Computed values

LiOH (space group #129), neutral missing H atom, 24 atoms/cell by B1WC -> computed ε(lowest unoccupied) − ε(highest occupied) 2.603 eV, M_tot per cell 1 μB, largest on-site spin moment 0.719 μB
ZnSeO3 (space group #62), P-on-O substitution (1-fold site), P doping level: 8.33% by DFT (PBEsol) -> computed ε(lowest unoccupied) − ε(highest occupied) 0.394 eV